rev-vdW-DF2 with spin-orbit coupling predicts that a bilayer of GaSe-type Ga2SSe (Se-Ga-Ga-S from the bottom) on HfS2 in AbC BccB stacking (sites lettered from the bottom, anions in capitals, strained to a common lattice) (remark: not checked against measurements) has a Γ-point valence band edge referenced to the upper vacuum level of -6.197 eV, a layer-projected weight of the valence band maximum (VBM) on layer 1 from the bottom of 1 %, a layer-projected weight of the valence band maximum (VBM) on layer 2 from the bottom of 99 %, a conduction band edge at M with respect to the vacuum level above the slab of -5.523 eV, a share of the CBM partial charge density in layer 1 from the bottom of 99 % and a share of the CBM partial charge density in layer 2 from the bottom of 1 %.
rev-vdW-DF2 with spin-orbit coupling predicts that a bilayer of GaSe-type GaInSe2 (Se-In-Ga-Se from the bottom) on SnSe2 in AbC AbbA stacking (sites lettered from the bottom, anions in capitals, strained to a common lattice) (remark: not checked against measurements) has a highest valence-band energy minus the top-side vacuum energy, at 0.25 of the way from the Γ point to the K point of -5.754 eV, a layer-projected weight of the valence band maximum (VBM) on layer 1 from the bottom of 31 %, a layer-projected weight of the valence band maximum (VBM) on layer 2 from the bottom of 69 %, a conduction band edge at M with respect to the vacuum level above the slab of -5.178 eV, a share of the CBM partial charge density in layer 1 from the bottom of 95 % and a share of the CBM partial charge density in layer 2 from the bottom of 5 %.
rev-vdW-DF2 gives 4-layer GaSe with stacking sequence AbbA-BccB-CaaC-BccB (sites lettered from the bottom, anions in capitals) (remark: not checked against measurements) an absolute VBM position (referenced to the vacuum above) of -5.420 eV and a conduction band minimum relative to the top vacuum level of -4.404 eV.
rev-vdW-DF2 with spin-orbit coupling predicts that a bilayer of WSiGeN4 (N-Si-N-W-N-Ge-N from the bottom) on MoSi2N4 in AbBcBbA CbBaBbC stacking (sites lettered from the bottom, anions in capitals, strained to a common lattice) (remark: not checked against measurements) has a highest valence-band energy minus the top-side vacuum energy, at 0.03 of the way from the Γ point to the K point of -5.858 eV, a layer-projected weight of the valence band maximum (VBM) on layer 1 from the bottom of 4 %, a layer-projected weight of the valence band maximum (VBM) on layer 2 from the bottom of 96 %, a conduction band minimum at K relative to the top vacuum level of -4.499 eV, a share of the CBM partial charge density in layer 1 from the bottom of 100 % and a share of the CBM partial charge density in layer 2 from the bottom of 0.00 %.
rev-vdW-DF2 predicts that a bilayer of MoSiGeN4 (N-Si-N-Mo-N-Ge-N from the bottom) in AbBcBbA CbBaBbC stacking (sites lettered from the bottom, anions in capitals) (remark: not checked against measurements) has an absolute VBM position (referenced to the vacuum above) of -5.948 eV and a conduction band minimum relative to the top vacuum level of -5.097 eV.